amorphous Al2O3 surface with an OH density of 7.2 nm⁻², MoO2Cl2 adsorbed on a full inhibitor layer of hexamethyldisilazane (bound by SiMe3(NHSiMe3) + H* → SiC3H9* + SiC3H11N; 2.7 per nm²), 1.11 nm² surface unit cell, gas-phase pressure of 10 Pa by transition-state theory on rev-vdW-DF2//r2SCAN+rVV10 (remark: not checked against measurements; one patch of a glass that a learned potential made; the slab has a lower form; with estimated vibrations) → base-10 logarithm of the equilibrium fractional coverage of the intact adsorbate at 400 °C, without reactions -11.4
gas-phase dissociation ZnEt(CF3)⁺ → Zn(CF3)⁺ + C2H5 by ωB97M-V//ωB97X-D3(BJ) (remark: not checked against measurements) → fragmentation energy at 0 K 1.89 eV
α-GeTe (R3m), Nb on Ge's site by r2SCAN+rVV10 → nearest-neighbour Nb–Te distance, charge state +2 2.84 Å, Nb dopant offset from the lattice site at q = +2 0.37 Å, nearest-neighbour Nb–Te distance, charge state +1 2.86 Å, Nb dopant offset from the lattice site at q = +1 0.30 Å, nearest-neighbour Nb–Te distance, charge state 0 2.86 Å, Nb dopant offset from the lattice site at q = 0 0.21 Å
Ru(CH2CHCHCH2)(PhEt)/purge/HCOOH/purge sequence for thermal Ru ALD on Ru(10-15), doses: 10 Pa for 2 s then 100 Pa for 10 s, with 5 s purges, PhEt: ethylbenzene by a mean-field microkinetic model on optB88-vdW//rev-vdW-DF2 (worse than guessing on published processes) (remark: this model missed its lab check; every site acts as a step edge in the model; the precursor already loosens a ligand as it lands; the model has no sink for the precursor's carbon, so any that stays limits growth; no growth of Ru, with solid C favoured; that may be false, as this functional puts deposition too far uphill) → net growth per cycle of ruthenium at a deposition temperature of 100 °C 0.00 atoms/nm²